[TPSS] CdGa₄O₈Zn [F-43m] (remark: doubtful: it includes the strain energy of another functional's geometry): enthalpy of mixing ΔH_mix from the Fd-3m end members ZnGa₂O₄ and CdGa₂O₄ = 14.13 meV per atom